Calculated properties

amorphous InGaZnO4, O atom (bonded to 2 In, 1 Ga and 1 Zn; 3.86 Å from the defect) at interstitial H (charge -1; as a hydroxyl; nearest metals Zn at 2.4 Å, Zn at 2.5 Å, In at 2.6 Å, Zn at 3.0 Å and Ga at 3.4 Å) by DFT (r2SCAN) (remark: not checked against measurements; a learned potential made the glass; metals trap two of the electrons, and in HSE06 such forms are almost never as stable as charge +1; without the cell's charged background, about 0.2 eV higher per unit of positive charge; with the core hole its sign may differ) → initial-state O 1s core-level binding energy shift relative to the O average in the defect-free film 0.07 eV, O 1s binding energy shift in the initial-state approximation, relative to the same atom without the defect -0.41 eV
amorphous In2O3, O atom (bonded to 4 In; 3.11 Å from the defect) at an O vacancy holding one H (charge -1; as H on metal; the missing O was bonded to 3 In; nearest metals In at 2.1 Å, In at 2.4 Å, In at 2.5 Å, In at 3.2 Å and In at 3.6 Å) by DFT (r2SCAN) (remark: not checked against measurements; a learned potential made the glass; it may ionize in a larger cell; metals trap two of the electrons, and in HSE06 such forms are almost never as stable as charge +1; includes a lasting rearrangement of the glass; without the cell's charged background, about 0.2 eV higher per unit of positive charge; with the core hole its sign may differ) → initial-state O 1s core-level binding energy shift relative to the O average in the defect-free film 0.19 eV, O 1s binding energy shift in the initial-state approximation, relative to the same atom without the defect 0.14 eV